HSEsol gives Ti3NbMn4 (Pmmm) a density of states within about 0.4 eV of the Fermi level of 0.795 states/eV per atom.
DFT-r2SCAN gives the (100) K2PdS2 surface (Immm) (d_slab = 7.2 Å) a theoretical smallest direct gap of 0.925 eV.
DFT-HSE06 predicts that Li substituting for Al in B2 RhAl (Pm-3m) (1 in 16) has a substitution energy of 0.52 eV.
PBEsol+DMFT predicts that TiPt3Si3Ge (Pm) has a largest lasting moment of a d shell in the paramagnet of 0.223 μB and a largest instantaneous moment of a d shell of 1.609 μB.
DFT-r2SCAN predicts that the (100) surface of RhNiCu2 (I-4m2) (3.6 Å film) has a density of states within about 0.2 eV of the Fermi level of 0.790 states/eV per atom, a spin polarisation near the Fermi level of -49.59 % and a largest spin moment on one atom of 0.820 μB.
DFT-HSE06 predicts that the (100) PtAl3 surface (Pnma) (d_slab = 6.8 Å) has a theoretical band gap of 0.00 eV.
DFT-r2SCAN predicts that a neutral missing copper atom (v_{Cu}) (site 1 of 3) in Y2AuCu4Ga3 (P-4m2) (calculated in a cell of 30 atoms) has a mean outward shift of the defect site's first shell of neighbours of -0.272 Å and a largest shift of a host atom of 0.303 Å.
HSE03 predicts that the (100) Sc5GeSe5 surface (C2/m) (d_slab = 17.1 Å) (remark: doubtful: it includes the strain energy of another functional's geometry) has a surface energy of 1.29 J/m2.
rVV10 gives a gold atom occupying a germanium lattice site (Au_{Ge}) in GeBi2Te4 (R-3m) (1/4 substitution) a theoretical widest gap near the Fermi level of 0.400 eV and a theoretical gap between filled and empty levels of 0.000 eV. Experimentally, undoped GeBi2Te4 (trigonal, R-3m) has a band gap of 0.19 eV.
DFT-r2SCAN gives In4Hf3O12 (P1) a theoretical band gap of 3.24 eV.
DFT-PBEsol gives a nickel atom occupying a zinc lattice site (Ni_{Zn}) in TaZn2Al5 (C2/m) (x_Ni = 12.5%) a density of states within about 0.4 eV of the Fermi level of 0.376 states/eV per atom.
BEEF-vdW gives a neutral aluminum antisite on the iron site (Al_{Fe}) (next to 1 Al, 9 Fe and 4 Ga) in Fe6Ga2Al (C2/m) (calculated in a cell of 27 atoms) a density of states within about 0.4 eV of the Fermi level of 0.635 states/eV per atom, a spin polarisation near the Fermi level of -36.15 %, a net spin moment of the cell of 38.37 μB and a largest spin moment on one atom of 2.430 μB.